Calculated properties

r²SCAN with semicore states gives an O atom (bonded to 1 In, 1 Ga and 1 Zn at 1.89 to 2.11 Å) in amorphous oxide with a metal composition of In:Ga:Zn = 2:3:1 (defect-free, quenched sample 6) (remark: such values missed their lab check; a learned potential made the glass) a ¹⁷O NMR quadrupolar coupling parameter C_Q of 4.81 MHz.
r²SCAN+rVV10 predicts that the band of the twist of CH2 bonded to C and Zn (mixed with the rock of CH3 bonded to C; one mode per cell) at the reacting site after the step Hf-O-H* + ZnEt2 → Hf-O-ZnEt* + C2H6 (earlier: HfCl4 binds at O-H and loses Cl as HCl, then H2O replaces the grafted group's Cl with OH, releasing HCl (three times)) on α-cristobalite SiO$_2$(101) surface with 4.9 single silanol groups per nm² (1.6 nm² cell) (remark: such values missed their lab check in r2SCAN+rVV10; the product may have lower forms) has a ν̃_harm of 1253 cm⁻¹ and a harmonic freq. (deuterated, H → D) of 975 cm⁻¹.
a mean-field microkinetic model on r²SCAN+rVV10//rev-vdW-DF2 (worse than guessing on published processes) predicts that thermal ALD of IrSi on Si-terminated IrSi(011) (axes b < a < c) from Ir(EtCp)(cod), then SiCl4, then H2 (doses: 10 Pa for 2 s then 100 Pa for 10 s then 100 Pa for 10 s, with 5 s purges, cod: 1,5-cyclooctadiene) (remark: this model missed its lab check; growth from the precursor alone may be false; the model has no sink for the precursor's carbon, so any that stays limits growth; no growth of IrSi, with solid SiC favoured; that may be false, as this functional puts deposition too far uphill) has a net Ir atom uptake per ALD cycle at 400 °C of 0.00 atoms/nm² and a net Si atom uptake per ALD cycle at 400 °C of 0.0057 atoms/nm².
TASK gives Mg-on-Ga substitution near the SiO$_2$/polar GaN interfaces (3.5 Å into the GaN from interface 1, the Ga face, (0001), of GaN against SiO2) (remark: one site in one model; shallow levels aren't counted) a sole stable charge state within the GaN band gap of -1 e.
r²SCAN on HSE06 geometries predicts that a defect pair of zirconium-site magnesium and zirconium-site germanium in monoclinic ZrO$_2$ (#14) (charge -1, spin 1/2, about C1 symmetry, nucleus: Zr with 7 O at 2.05 to 2.31 Å, 3.64 Å from the atom with the most spin) (remark: this charge is never the stable one; the isotropic part lacks core polarization; in a test radical the isotropic part was over 25% off the all-electron value) has a ⁹¹Zr dipolar hyperfine term T (A∥ = a$_{iso}$ + 2T) of -1.08 MHz.
r²SCAN molecular dynamics predicts that the recoil ejection of HfCl from the surface of hydroxylated monoclinic HfO2(-111), with 2.3 terminal OH and 2.3 bridging OH per nm², then modified (OH replaced by Cl: 3.1 per nm²) (kick along the outward normal to the group HfCl as a whole with ligands that it shared with its neighbours, which has 6 Hf-O, 1 Hf-Cl and 1 Cl-Hf bonds to the surface and whose Hf lies 2.51 Å below the highest atom, 1.31 nm² cell at 0 K) (remark: not checked against measurements) has an estimated outward kinetic energy of the ejected HfCl$_2$O$_2$ after a recoil of 24.47 eV of 1.17 eV, an estimated outward kinetic energy of the ejected HfCl$_2$O$_2$ after a recoil of 26.44 eV of 3.05 eV and an estimated outward kinetic energy of the ejected HfCl$_2$O$_2$ after a recoil of 30.73 eV of 6.16 eV.
RPBE on r²SCAN geometries gives Al migration by the vacancy mechanism in Ni2Si (Pnma) (on Ni's site, paired with a vacancy of Ni, axes b < a < c) (remark: the same calculation in r2SCAN missed its lab check) a diffusion activation energy at constant vacancy concentration of 1.05 eV.
DFT-r2SCAN predicts that an O atom (bonded to 3 In; 3.18 Å from the defect) at interstitial H (charge +1; as a hydroxyl; nearest metals In at 2.6 Å, In at 2.8 Å, In at 2.9 Å, In at 2.9 Å and In at 3.1 Å) in amorphous In-Zn oxide (In:Zn = 5:1) (remark: not checked against measurements; a learned potential made the glass; without the cell's charged background, about 0.2 eV higher per unit of positive charge; with the core hole its sign may differ) has an initial-state chemical shift of the O 1s binding energy from its mean in the defect-free film of -0.22 eV and an initial-state ΔBE(O 1s) vs. the same atom without the defect of 0.11 eV.
DFT-r2SCAN gives a Ga atom (neighbours O at 1.84, 1.85 and 1.99 Å; H at 1.56 Å; nearest metal Ga at 2.99 Å; 1.56 Å from the defect) at an O vacancy holding two H (charge 0; as two H on metals; the missing O was bonded to 2 Ga and 1 Zn; nearest metals Ga at 1.8 Å, Ga at 2.4 Å, Zn at 2.6 Å, Ga at 3.0 Å and Ga at 3.6 Å) in amorphous oxide with a metal composition of In:Ga:Zn = 1:4:1 (remark: not checked against measurements; a learned potential made the glass; includes a lasting rearrangement of the glass; with the core hole its sign may differ) an initial-state chemical shift of the Ga 1s binding energy from its mean in the defect-free film of -0.18 eV and an initial-state ΔBE(Ga 1s) vs. the same atom without the defect of -0.32 eV.
G0W0@ωB97X-D3(BJ)//ωB97X-D3(BJ) gives gaseous Si(GeH3)F3 (name: trifluoro(germyl)silane) (remark: not checked against measurements) an IE of occupied level 9, numbered from the top with degenerate levels merged of 20.2 eV, an IE of occupied level 10, numbered from the top with degenerate levels merged of 37.7 eV and an IE of occupied level 11, numbered from the top with degenerate levels merged of 38.5 eV.
LAK on r²SCAN geometries predicts that a Zn atom (bonded to 4 O; to 5 O without the defect; 4.00 Å from the defect) at an O vacancy holding two H (charge 0; as two H on metals; the missing O was bonded to 4 Zn; nearest metals Zn at 1.7 Å, Zn at 2.0 Å, Zn at 2.1 Å, Zn at 2.6 Å and In at 3.1 Å) in amorphous oxide of In and Zn in the atomic ratio 1:5 (remark: such values missed their lab check; a learned potential made the glass) has a ⁶⁷Zn quadrupole coupling constant (C_Q) of -10.3 MHz.
rev-vdW-DF2 predicts that AlH(CH$_3$) adsorbed on the Al-terminated Al$_3$Ta(110) surface pre-covered by 5.7 I nm⁻² (1.4 nm² cell) (remark: the layer rearranges into a higher form than its reference, and a lower one may exist; an adsorbed state may be short-lived) has a net QTAIM charge on the adsorbate of 0.35 e, an adsorbate-induced work function change of -0.16 eV and a maximum harmonic vibrational wavenumber of the adsorbate of 3008 cm⁻¹.